compound & space group & system & functional & heat of solution of Co [eV] & heat of solution of Co at saturation [eV] & change of volume by one atom of Co [Å³] \\
\hline
Hf$_3$C$_2$N & P-3m1 & isolated Co impurity & DFT (r2SCAN) & 2.24 & 2.24 & -1.6 \\
AlTa$_4$C$_3$ MAX phase & - & isolated Co impurity & DFT (r2SCAN) & 0.51 & 1.54 & -2.0 \\
Ti$_5$Si$_4$ & Pnma & isolated Co impurity & DFT (r2SCAN) & 0.21 & 0.90 & -7.7 \\
Zr$_6$CN & P-31c & isolated Co impurity & DFT (r2SCAN) & -0.03 & 0.63 & 6.2 \\
A15 Nb$_3$Si & Pm-3n & isolated Co impurity & DFT (r2SCAN) & -0.34 & -0.06 & -0.9 \\
Ti$_4$ZnN$_3$ & P6$_3$/mmc & isolated Co impurity & DFT (r2SCAN) & 0.80 & 1.10 & -3.8 \\